The band of the bend of OH bonded to Hf and Sn (mixed with the Sn-O stretch of OH bonded to Hf and Sn; the lower in wavenumber of 2 such; one mode per cell) at the reacting site after the step Sn-O-H* + HfCl4 → Sn-O-HfCl3* + HCl (earlier: SnCl4 binds at O-H and loses Cl as HCl, then H2O replaces the grafted group's Cl with OH, releasing HCl (three times)) on α-cristobalite SiO₂(101) with a single-silanol density of 4.9 nm⁻² (simulation cell of 1.6 nm²) was studied in GGA-PBEsol (remark: not checked against measurements; the product may have lower forms; less sure, as it couples to atoms that were held; rough, from few k-points), where its infrared intensity (per cell, summed over both in-plane directions) equals 23 km/mol. The reaction Si-C + CH3OH → Si-OCH3 + H-C of one molecule with one Si-C bond in bridged organosilica glass (SiCOH) with 25% CH₂ and 75% O bridges (simulated as Si₃₂C₁₆O₄₈H₃₂) (one site picked for a low-lying TS, d(Si–C) = 1.86 Å, attacked Si bound to 3 O + 1 C, leaving C to 2 H + 2 Si, ∠Si–C–X = 108°, 111°, 114°) was studied in PBE0-D3(BJ) on r2SCAN+rVV10 geometries (remark: barely checked against measurements; the glass is a bond-switching model; probably about 0.2 eV too low, to judge by coupled cluster on molecules), where its transition-state energy (relative to the free gas and the empty glass) equals 1.60 eV and its activation barrier (from the molecule's lowest state beside the bond) equals 2.03 eV.